Calculated properties

* Ti7TaC4 (space group No. 160), substitutional zirconium on the tantalum site, substituted fraction x = 1/4: HSE06 density of states within about 0.4 eV of the Fermi energy 0.307 states/eV per atom
* MgNiO2 (space group No. 47), substitutional copper on the nickel site, substituted fraction x = 1/8: SOGGA11 (remark: doubtful: it includes the strain energy of another functional's geometry) energy of substitution 0.59 eV